Calculated properties

DFT-PBEsol gives ordered Sn$_{0.375}$Si$_{0.125}$Ge$_{0.5}$ (P$\bar{4}$3m, no. 215) an electronic density of states near the Fermi level (within about 0.4 eV) of 0.066 states/eV per atom, a Hill shear modulus of 35.61 GPa, a Young's modulus E in the Hill approximation of 88.85 GPa, an E$_{mix}$ (ref. SiGe and SnGe, both F$\bar{4}$3m) of 27.09 meV per atom, a Poisson's ratio from the Hill-averaged bulk and shear moduli of 0.248 and a Vickers hardness predicted by an empirical model of 5.377 GPa.
TPSS gives the neutral As$_\text{Nb}$ defect (site 1 of 2) in As2 Mo1 Nb1 (P$\bar{3}$m1, no. 164) (32 atoms per supercell) an electronic density of states near the Fermi level (within about 0.4 eV) of 0.458 states/eV per atom.
DFT-PBE predicts that CuAu-type NaBi has an electronic density of states near the Fermi level (within about 0.4 eV) of 0.393 states/eV per atom.
vdW-DF2 predicts that the neutral V$_\text{Al}$ defect (site 4 of 4) in Al9 Nb1 Ti2 (P$\bar{1}$, no. 2) (24 atoms per supercell) has an electronic density of states near the Fermi level (within about 0.4 eV) of 0.536 states/eV per atom.
PW91 gives bcc Nb (remark: doubtful) an electronic density of states near the Fermi level (within about 0.4 eV) of 1.398 states/eV per atom.
PW91 gives a neutral Ge vacancy in ZrGeSb (P4/nmm) (24-atom cell) an electronic density of states near the Fermi level (within about 0.4 eV) of 0.408 states/eV per atom.
DFT-PBE predicts that the P$_\text{S}$ defect (site 3 of 4) in Mo3 S4 Te4 W1 (Pm, no. 6) (dopant: P, 25%) (remark: doubtful: the average over energy may be far from the value at the Fermi level itself, and can even change the other way) has an electronic density of states near the Fermi level (within about 0.4 eV) of 0.351 states/eV per atom.
DFT-r2SCAN predicts that C1 N3 Ti4 (R$\bar{3}$m, no. 166) has an electronic density of states near the Fermi level (within about 0.4 eV) of 0.350 states/eV per atom.